DFT results

Task: estimate the HSE06 result for Re$_{Al}$ in AlN (charge -1, spin 5/2, about C3v symmetry, nucleus: Al with 4 N at 1.88 to 1.90 Å, 5.3 Å from the atom with the most spin, mean of 6 alike).
Answer: quadrupole coupling eQVzz/h of ²⁷Al 2.06 MHz, field-gradient asymmetry η 0.35, net spin on the atom (in its Voronoi cell) 0.003 electrons, net s spin on the atom (in its PAW sphere) 0.001 electrons and net p spin on the atom (in its PAW sphere) 0.001 electrons

Q: What does PBEsol on HSE06 geometries give for Pt$_{i}$ in sapphire (Al$_2$O$_3$) (charge -1, spin 1/2, about C1 symmetry, nucleus: Al with 5 O at 1.84 to 1.94 Å, 2.29 Å from the atom with the most spin) (remark: this charge is never the stable one)?
A: The quadrupole coupling eQVzz/h of ²⁷Al is -11.5 MHz and the net spin on the atom (in its Voronoi cell) is 0.064 electrons.

Q: What does PBEsol on HSE06 geometries give for Al on Si's site next to Ti on Hf's site in HfSiO4 in I41/amd (charge +2, spin 3/2, about C1 symmetry, nucleus: Al with 4 O at 1.69 to 1.81 Å, part of the defect, 1.81 Å from the atom with the most spin)?
A: The quadrupole coupling eQVzz/h of ²⁷Al is -12.7 MHz and the net spin on the atom (in its Voronoi cell) is -0.004 electrons.

Q: What does HSE06 give for the Al$_{Mg}$–V$_{Mg}$ pair in MgO (charge +1, spin 1, about C2v symmetry, nucleus: Al with 6 O at 1.91 to 2.05 Å, part of the defect, 3.58 Å from the atom with the most spin)?
A: The quadrupole coupling eQVzz/h of ²⁷Al is -1.77 MHz, the field-gradient asymmetry η is 0.42 and the net spin on the atom (in its Voronoi cell) is -0.001 electrons.

Q: What does r2SCAN on HSE06 geometries give for the Al$_{Si}$–Si$_{C}$ pair in 4H-SiC (4H polytype, charge 0, spin 1/2, on the quasi-cubic site of C and the quasi-cubic site of Si, about C3v symmetry, nucleus: Al with 3 C at 1.93 Å and 1 Si at 2.36 Å, part of the defect, 2.36 Å from the atom with the most spin)?
A: The quadrupole coupling eQVzz/h of ²⁷Al is 18.2 MHz and the net spin on the atom (in its Voronoi cell) is 0.115 electrons.

Task: estimate the DD-PBE0 on HSE06 geometries result for the Al$_{Hf}$–Ti$_{Hf}$ pair in monoclinic HfO$_2$ (charge 0, spin 1/2, about C1 symmetry, nucleus: Al with 6 O at 1.85 to 2.10 Å, part of the defect, 2.1 Å from the atom with the most spin) (remark: a lower, rearranged state exists).
Answer: quadrupole coupling eQVzz/h of ²⁷Al 6.64 MHz and net spin on the atom (in its Voronoi cell) -0.007 electrons

Task: estimate the r2SCAN on HSE06 geometries result for Al on Zr's site next to N on O's site in HfZrO4 in Pc (polar orthorhombic phase, Hf and Zr in alternate (001) planes, charge -1, spin 1/2, on the O site with 1 Hf and 2 Zr at a mean 2.11 Å, about C1 symmetry, nucleus: Al with 5 O at 1.92 to 2.06 Å and 1 N at 1.97 Å, part of the defect, 1.97 Å from the atom with the most spin).
Answer: quadrupole coupling eQVzz/h of ²⁷Al -6.20 MHz and net spin on the atom (in its Voronoi cell) -0.005 electrons

Task: estimate the r2SCAN on HSE06 geometries result for the Al$_{Zr}$–H$_{i}$ pair in monoclinic ZrO$_2$ (charge -1, spin 1/2, about C1 symmetry, nucleus: Al with 6 O at 1.88 to 2.10 Å, part of the defect, 4.25 Å from the atom with the most spin) (remark: this charge is never the stable one).
Answer: quadrupole coupling eQVzz/h of ²⁷Al 5.45 MHz and net spin on the atom (in its Voronoi cell) 0.000 electrons